binary-encounter-Bethe (BEB) theory on Hartree-Fock orbitals with an ωB97M-V threshold gives gaseous Ru(MeCp)(dmpd) (name: (2,4-dimethylpentadienyl)(methylcyclopentadienyl)ruthenium) (remark: not checked against measurements; Hartree-Fock's electronic state may differ from DFT's) a σ_ion (total, electron impact, 8 eV) of 0.308 Å², a σ_ion (total, electron impact, 10 eV) of 1.24 Å², a σ_ion (total, electron impact, 12 eV) of 3.10 Å², a σ_ion (total, electron impact, 15 eV) of 6.35 Å², a σ_ion (total, electron impact, 20 eV) of 13.8 Å² and a σ_ion (total, electron impact, 30 eV) of 24.8 Å².
binary-encounter-Bethe (BEB) theory on Hartree-Fock orbitals with an ωB97M-V threshold predicts that gaseous InMeCl (name: chloro(methyl)indium) (remark: not checked against measurements) has a σ_ion (total, electron impact, 8 eV) of 0.00381 Å², a σ_ion (total, electron impact, 10 eV) of 0.293 Å², a σ_ion (total, electron impact, 12 eV) of 0.747 Å², a σ_ion (total, electron impact, 15 eV) of 2.11 Å², a σ_ion (total, electron impact, 20 eV) of 4.56 Å² and a σ_ion (total, electron impact, 30 eV) of 7.54 Å².
binary-encounter-Bethe (BEB) theory on Hartree-Fock orbitals with an ωB97M-V threshold gives gaseous Mo(NCMe) (name: (acetonitrile)molybdenum) (remark: not checked against measurements; Hartree-Fock's electronic state may differ from DFT's) a σ_ion (total, electron impact, 8 eV) of 0.178 Å², a σ_ion (total, electron impact, 10 eV) of 0.805 Å², a σ_ion (total, electron impact, 12 eV) of 1.74 Å², a σ_ion (total, electron impact, 15 eV) of 3.29 Å², a σ_ion (total, electron impact, 20 eV) of 5.94 Å² and a σ_ion (total, electron impact, 30 eV) of 9.38 Å².
binary-encounter-Bethe (BEB) theory on Hartree-Fock orbitals with an ωB97M-V threshold gives gaseous CaO (name: calcium monoxide) (remark: not checked against measurements) a σ_ion (total, electron impact, 8 eV) of 0.701 Å², a σ_ion (total, electron impact, 10 eV) of 2.03 Å², a σ_ion (total, electron impact, 12 eV) of 3.17 Å², a σ_ion (total, electron impact, 15 eV) of 4.50 Å², a σ_ion (total, electron impact, 20 eV) of 5.98 Å² and a σ_ion (total, electron impact, 30 eV) of 7.47 Å².
binary-encounter-Bethe (BEB) theory on Hartree-Fock orbitals with an ωB97M-V threshold predicts that gaseous HfF(NH3) (name: amminefluorohafnium) (remark: not checked against measurements; its ionization threshold is unsure; Hartree-Fock's electronic state may differ from DFT's) has a σ_ion (total, electron impact, 8 eV) of 1.38 Å², a σ_ion (total, electron impact, 10 eV) of 2.85 Å², a σ_ion (total, electron impact, 12 eV) of 3.98 Å², a σ_ion (total, electron impact, 15 eV) of 5.15 Å², a σ_ion (total, electron impact, 20 eV) of 6.72 Å² and a σ_ion (total, electron impact, 30 eV) of 8.75 Å².
binary-encounter-Bethe (BEB) theory on Hartree-Fock orbitals with an ωB97M-V threshold gives gaseous SnMe3 (name: trimethyltin) (remark: not checked against measurements) a σ_ion (total, electron impact, 8 eV) of 0.176 Å², a σ_ion (total, electron impact, 10 eV) of 0.612 Å², a σ_ion (total, electron impact, 12 eV) of 1.37 Å², a σ_ion (total, electron impact, 15 eV) of 2.61 Å², a σ_ion (total, electron impact, 20 eV) of 5.89 Å² and a σ_ion (total, electron impact, 30 eV) of 10.1 Å².
binary-encounter-Bethe (BEB) theory on Hartree-Fock orbitals with an ωB97M-V threshold predicts that gaseous TiCpBr (name: bromo(cyclopentadienyl)titanium) (remark: not checked against measurements; Hartree-Fock's electronic state may differ from DFT's) has a σ_ion (total, electron impact, 8 eV) of 0.0966 Å², a σ_ion (total, electron impact, 10 eV) of 0.406 Å², a σ_ion (total, electron impact, 12 eV) of 1.71 Å², a σ_ion (total, electron impact, 15 eV) of 4.04 Å², a σ_ion (total, electron impact, 20 eV) of 7.98 Å² and a σ_ion (total, electron impact, 30 eV) of 13.3 Å².
binary-encounter-Bethe (BEB) theory on Hartree-Fock orbitals with an ωB97M-V threshold gives gaseous SiCpMe2 (name: (cyclopentadienyl)dimethylsilicon) (remark: not checked against measurements) a σ_ion (total, electron impact, 8 eV) of 0.215 Å², a σ_ion (total, electron impact, 10 eV) of 0.883 Å², a σ_ion (total, electron impact, 12 eV) of 1.84 Å², a σ_ion (total, electron impact, 15 eV) of 3.68 Å², a σ_ion (total, electron impact, 20 eV) of 8.07 Å² and a σ_ion (total, electron impact, 30 eV) of 14.4 Å².
binary-encounter-Bethe (BEB) theory on Hartree-Fock orbitals with an ωB97M-V threshold predicts that gaseous SiF(NH2)2 (name: diamidofluorosilicon) (remark: not checked against measurements) has a σ_ion (total, electron impact, 8 eV) of 0.0176 Å², a σ_ion (total, electron impact, 10 eV) of 0.276 Å², a σ_ion (total, electron impact, 12 eV) of 0.565 Å², a σ_ion (total, electron impact, 15 eV) of 1.31 Å², a σ_ion (total, electron impact, 20 eV) of 2.74 Å² and a σ_ion (total, electron impact, 30 eV) of 5.37 Å².
binary-encounter-Bethe (BEB) theory on Hartree-Fock orbitals with an ωB97M-V threshold gives gaseous Bi(OH)2 (name: dihydroxobismuth) (remark: not checked against measurements) a σ_ion (total, electron impact, 8 eV) of 0.0119 Å², a σ_ion (total, electron impact, 10 eV) of 0.352 Å², a σ_ion (total, electron impact, 12 eV) of 0.669 Å², a σ_ion (total, electron impact, 15 eV) of 1.48 Å², a σ_ion (total, electron impact, 20 eV) of 3.07 Å² and a σ_ion (total, electron impact, 30 eV) of 5.39 Å².
binary-encounter-Bethe (BEB) theory on Hartree-Fock orbitals with an ωB97M-V threshold predicts that gaseous TaEtCl (name: chloro(ethyl)tantalum) (remark: not checked against measurements; Hartree-Fock's electronic state may differ from DFT's; a ground state's spin is unsure) has a σ_ion (total, electron impact, 8 eV) of 0.115 Å², a σ_ion (total, electron impact, 10 eV) of 0.698 Å², a σ_ion (total, electron impact, 12 eV) of 1.51 Å², a σ_ion (total, electron impact, 15 eV) of 3.21 Å², a σ_ion (total, electron impact, 20 eV) of 6.42 Å² and a σ_ion (total, electron impact, 30 eV) of 10.5 Å².
binary-encounter-Bethe (BEB) theory on Hartree-Fock orbitals with an ωB97M-V threshold predicts that gaseous Ge(hmds) (name: (bis(trimethylsilyl)amido)germanium) (remark: not checked against measurements) has a σ_ion (total, electron impact, 8 eV) of 0.686 Å², a σ_ion (total, electron impact, 10 eV) of 1.28 Å², a σ_ion (total, electron impact, 12 eV) of 2.21 Å², a σ_ion (total, electron impact, 15 eV) of 4.78 Å², a σ_ion (total, electron impact, 20 eV) of 11.6 Å² and a σ_ion (total, electron impact, 30 eV) of 20.9 Å².
binary-encounter-Bethe (BEB) theory on Hartree-Fock orbitals with an ωB97M-V threshold predicts that gaseous InMe2(Me-amd) (name: (N,N'-dimethylacetamidinato)dimethylindium) (remark: not checked against measurements) has a σ_ion (total, electron impact, 8 eV) of 0.0962 Å², a σ_ion (total, electron impact, 10 eV) of 0.609 Å², a σ_ion (total, electron impact, 12 eV) of 1.51 Å², a σ_ion (total, electron impact, 15 eV) of 3.48 Å², a σ_ion (total, electron impact, 20 eV) of 8.52 Å² and a σ_ion (total, electron impact, 30 eV) of 16.0 Å².
binary-encounter-Bethe (BEB) theory on Hartree-Fock orbitals with an ωB97M-V threshold gives gaseous SiH2(NsBu2) (name: (di-sec-butylamido)dihydridosilicon) (remark: not checked against measurements) a σ_ion (total, electron impact, 8 eV) of 0.277 Å², a σ_ion (total, electron impact, 10 eV) of 0.696 Å², a σ_ion (total, electron impact, 12 eV) of 1.22 Å², a σ_ion (total, electron impact, 15 eV) of 3.29 Å², a σ_ion (total, electron impact, 20 eV) of 9.09 Å² and a σ_ion (total, electron impact, 30 eV) of 17.9 Å².
binary-encounter-Bethe (BEB) theory on Hartree-Fock orbitals with an ωB97M-V threshold predicts that gaseous La(SH)2 (name: bis(sulfanyl)lanthanum) (remark: not checked against measurements; Hartree-Fock's electronic state may differ from DFT's) has a σ_ion (total, electron impact, 8 eV) of 1.09 Å², a σ_ion (total, electron impact, 10 eV) of 1.92 Å², a σ_ion (total, electron impact, 12 eV) of 3.76 Å², a σ_ion (total, electron impact, 15 eV) of 6.36 Å², a σ_ion (total, electron impact, 20 eV) of 9.75 Å² and a σ_ion (total, electron impact, 30 eV) of 13.2 Å².
binary-encounter-Bethe (BEB) theory on Hartree-Fock orbitals with an ωB97M-V threshold gives gaseous HfF2(OH) (name: difluoro(hydroxo)hafnium) (remark: not checked against measurements; Hartree-Fock's electronic state may differ from DFT's) a σ_ion (total, electron impact, 8 eV) of 0.0416 Å², a σ_ion (total, electron impact, 10 eV) of 0.345 Å², a σ_ion (total, electron impact, 12 eV) of 0.613 Å², a σ_ion (total, electron impact, 15 eV) of 0.980 Å², a σ_ion (total, electron impact, 20 eV) of 2.09 Å² and a σ_ion (total, electron impact, 30 eV) of 4.25 Å².